Computed values

According to LDA, tetragonal Y2PdMn3Ga4 in P-4m2 (remark: doubtful: it includes the strain energy of another functional's geometry) has an E_f of -0.2 eV/atom. At the MACE-MPA-0 (machine-learned potential) level, cubic Cs2LiOsC6N6 in Fm-3m shows an E_f of -0.3 eV/atom. According to HSE06, trigonal MgS in P3m1 (remark: doubtful: it includes the strain energy of another functional's geometry) has an E_f of -1.5 eV/atom. Experimentally, MgS (Fm-3m) has a formation enthalpy of -346 kJ/mol (298.15 K). At the r2SCAN level, tetragonal AgAsF4 in P4/mmm shows an E_f of -1.7 eV/atom. At the rev-vdW-DF2 level, trigonal InGa7Se5S3 in P3m1 shows an E_f of -0.6 eV/atom. According to rev-vdW-DF2, CoPdPt6Ge4 in Pm (remark: doubtful: it includes the strain energy of another functional's geometry) has an E_f of -0.3 eV/atom. At the SevenNet-0 (machine-learned potential) level, monoclinic MgCd5Se3Te3 in Pm shows an E_f of -0.6 eV/atom. According to PET-MAD-S 1.6 (machine-learned potential), tetragonal ScPt2Ag in P4/mmm has an E_f of -0.8 eV/atom. According to LDA, monoclinic InGaAl3Sb5 in Cm (remark: doubtful: it includes the strain energy of another functional's geometry) has an E_f of -0.1 eV/atom. At the MS-PBEl level, orthorhombic Au2Cu3NiSn2 in Amm2 (remark: doubtful: it includes the strain energy of another functional's geometry) shows an E_f of 0.0 eV/atom. At the HSE06 level, rhombohedral Mg2LaTaO6 in R3 shows an E_f of -3.1 eV/atom. According to HSE06, tetragonal LaPb2TaO6 in I4/m (remark: doubtful: it includes the strain energy of another functional's geometry) has an E_f of -2.3 eV/atom.